Calculated properties

antipolar orthorhombic Pbca Hf$_{0.5}$Zr$_{0.5}$O$_{2}$ with a magnesium cation fraction of 6.25% and a compensating oxygen-vacancy concentration of 3.12% of O sites, lattice-matched to the polar phase's (001) plane under -2% biaxial strain, own minimum-energy orientation, cation disorder from a single Hf$_{15}$Zr$_{15}$Mg$_{2}$O$_{62}$ SQS / DFT (r2SCAN) (remark: not checked against measurements) / shortest edge of the pseudocubic cell: 4.955 Å / middle edge of the pseudocubic cell: 5.132 Å / longest edge of the pseudocubic cell: 5.233 Å
antipolar orthorhombic (Pbca) HfO$_{2}$ co-doped with 6.25 cat.% Sc and 3.12 cat.% W, fully relaxed, single Hf$_{29}$Sc$_{2}$WO$_{64}$ SQS / DFT (LDA) (remark: not checked against measurements) / shortest edge of the pseudocubic cell: 4.939 Å / middle edge of the pseudocubic cell: 4.995 Å / longest edge of the pseudocubic cell: 5.169 Å
antipolar orthorhombic ZrO$_{2}$ (space group Pbca) in which lanthanum substitutes for 6.25% of the cations and chlorine for 3.12% of the anions, fully relaxed, single Zr$_{30}$La$_{2}$O$_{62}$Cl$_{2}$ SQS / DFT (r2SCAN) (remark: not checked against measurements) / shortest edge of the pseudocubic cell: 5.110 Å / middle edge of the pseudocubic cell: 5.167 Å / longest edge of the pseudocubic cell: 5.336 Å
Y,Mo:HfO$_{2}$, orthorhombic Pbcn, 12.5% Y + 6.25% Mo on cation sites, fully relaxed, single Hf$_{26}$Y$_{4}$Mo$_{2}$O$_{64}$ SQS / DFT (r2SCAN) (remark: not checked against measurements) / shortest edge of the pseudocubic cell: 4.948 Å / middle edge of the pseudocubic cell: 5.237 Å / longest edge of the pseudocubic cell: 5.766 Å
vacancy-compensated N-doped Hf$_{0.5}$Zr$_{0.5}$O$_{2}$ (monoclinic, P21/c) with 3.12% N on anion sites and 1.56% vacancies on O sites, lattice-matched to the polar phase's (001) plane under -2% biaxial strain, own minimum-energy orientation, cation disorder from a single Hf$_{16}$Zr$_{16}$O$_{61}$N$_{2}$ SQS / DFT-PBEsol (remark: not checked against measurements) / shortest edge of the pseudocubic cell: 4.935 Å / middle edge of the pseudocubic cell: 5.134 Å / longest edge of the pseudocubic cell: 5.371 Å
antipolar orthorhombic Hf$_{0.5}$Zr$_{0.5}$O$_{2}$ (space group Pbca) in which yttrium substitutes for 3.12% of the cations and fluorine for 1.56% of the anions, fully relaxed, single Zr$_{16}$Hf$_{15}$YO$_{63}$F SQS / DFT-PBEsol (remark: not checked against measurements) / shortest edge of the pseudocubic cell: 5.017 Å / middle edge of the pseudocubic cell: 5.072 Å / longest edge of the pseudocubic cell: 5.240 Å
vacancy-compensated Ba-doped Pca2₁ Hf$_{0.5}$Zr$_{0.5}$O$_{2}$, Ba on 3.12% of cation sites and vacancies on 1.56% of O sites, lattice-matched to the polar phase's (111) plane under -3% biaxial strain, own minimum-energy orientation, cation disorder from a single Zr$_{16}$Hf$_{15}$BaO$_{63}$ SQS / DFT (r2SCAN) (remark: not checked against measurements) / shortest edge of the pseudocubic cell: 5.005 Å / middle edge of the pseudocubic cell: 5.054 Å / longest edge of the pseudocubic cell: 5.216 Å
antipolar orthorhombic (Pbca) ZrO2 with Al on 12.5% of the cation sites and Mo on 6.25% of the cation sites, stress-free, one quasi-random Zr26Al4Mo2O64 cell / r2SCAN+rVV10 (remark: not checked against measurements) / shortest edge of the pseudocubic cell: 4.986 Å / middle edge of the pseudocubic cell: 5.038 Å / longest edge of the pseudocubic cell: 5.206 Å
antipolar orthorhombic Pbca Hf$_{0.5}$Zr$_{0.5}$O$_{2}$ with an yttrium cation fraction of 12.5% and a compensating oxygen-vacancy concentration of 3.12% of O sites, lattice-matched to the polar phase's (111) plane under -2% biaxial strain, own minimum-energy orientation, cation disorder from a single Hf$_{14}$Zr$_{14}$Y$_{4}$O$_{62}$ SQS / DFT (r2SCAN) (remark: not checked against measurements) / shortest edge of the pseudocubic cell: 5.064 Å / middle edge of the pseudocubic cell: 5.111 Å / longest edge of the pseudocubic cell: 5.206 Å
antipolar orthorhombic Pbca ZrO$_{2}$ with a neodymium cation fraction of 6.25% and a compensating oxygen-vacancy concentration of 1.56% of O sites, lattice-matched to the polar phase's (111) plane under 0% biaxial strain, own minimum-energy orientation, cation disorder from a single Zr$_{30}$Nd$_{2}$O$_{63}$ SQS / DFT (r2SCAN) (remark: not checked against measurements) / shortest edge of the pseudocubic cell: 5.076 Å / middle edge of the pseudocubic cell: 5.134 Å / longest edge of the pseudocubic cell: 5.295 Å
lanthanum- and hydrogen-doped tetragonal Hf$_{0.5}$Zr$_{0.5}$O$_{2}$ (space group P42/nmc) with La on 6.25% of the cation sites and H on 3.12% of the anion sites, fully relaxed, single Hf$_{15}$Zr$_{15}$La$_{2}$O$_{62}$H$_{2}$ SQS / r2SCAN+rVV10 (remark: not checked against measurements) / shortest edge of the pseudocubic cell: 5.096 Å / middle edge of the pseudocubic cell: 5.118 Å / longest edge of the pseudocubic cell: 5.209 Å
undoped tetragonal Hf$_{0.5}$Zr$_{0.5}$O$_{2}$ (P42/nmc) with charge-uncompensated vacancies on 3.12% of O sites, lattice-matched to the polar phase's (001) plane under -2% biaxial strain, own minimum-energy orientation, cation disorder from a single Hf$_{16}$Zr$_{16}$O$_{62}$ SQS / r2SCAN+rVV10 (remark: not checked against measurements) / shortest edge of the pseudocubic cell: 4.940 Å / middle edge of the pseudocubic cell: 5.142 Å / longest edge of the pseudocubic cell: 5.195 Å
antipolar orthorhombic (Pbca) ZrO$_{2}$ co-doped with 6.25 cat.% Si and 6.25 cat.% Ti, fully relaxed, single Zr$_{28}$Si$_{2}$Ti$_{2}$O$_{64}$ SQS / DFT (r2SCAN) (remark: not checked against measurements) / shortest edge of the pseudocubic cell: 4.995 Å / middle edge of the pseudocubic cell: 5.089 Å / longest edge of the pseudocubic cell: 5.215 Å
antipolar orthorhombic Pbca ZrO$_{2}$ with an yttrium cation fraction of 12.5% and a compensating oxygen-vacancy concentration of 3.12% of O sites, lattice-matched to the polar phase's (001) plane under +2% biaxial strain, own minimum-energy orientation, cation disorder from a single Zr$_{28}$Y$_{4}$O$_{62}$ SQS / DFT (r2SCAN) (remark: not checked against measurements) / shortest edge of the pseudocubic cell: 5.025 Å / middle edge of the pseudocubic cell: 5.215 Å / longest edge of the pseudocubic cell: 5.404 Å
P42/nmc tetragonal ZrO$_{2}$ containing 12.5% lanthanum and 6.25% tungsten on the metal sites, fully relaxed, single Zr$_{26}$La$_{4}$W$_{2}$O$_{64}$ SQS / DFT (LDA) (remark: not checked against measurements; the tetragonal cell is distorted, and is tetragonal only on average) / shortest edge of the pseudocubic cell: 5.092 Å / middle edge of the pseudocubic cell: 5.136 Å / longest edge of the pseudocubic cell: 5.182 Å
antipolar orthorhombic Pbca HfO$_{2}$ with an yttrium cation fraction of 6.25% and a compensating oxygen-vacancy concentration of 1.56% of O sites, lattice-matched to the polar phase's (001) plane under 0% biaxial strain, own minimum-energy orientation, cation disorder from a single Hf$_{30}$Y$_{2}$O$_{63}$ SQS / DFT (LDA) (remark: not checked against measurements) / shortest edge of the pseudocubic cell: 4.993 Å / middle edge of the pseudocubic cell: 5.016 Å / longest edge of the pseudocubic cell: 5.194 Å